First-principles data

| Crystal | System | Functional | Remark | Length of the new O-Ni bond in the product [Å] |
|---|---|---|---|---|
| NiCl2 (10-14) | ligand transfer Cl* + Hdmae → dmae* + HCl (dmae = 2-dimethylaminoethoxide), which hands dmae to a top Ni atom (originally bonded to 5 Cl), A = 1.44 nm² per surface cell | r2SCAN+rVV10 | the product has a lower form | 1.97 |